DFT results

| Compound | Space group | Functional | Volume [Å³/atom] |
|---|---|---|---|
| S4 Se4 Sn2 Ti1 Zr1 | P$\bar{1}$ | r2SCAN+D3(BJ) | 24 |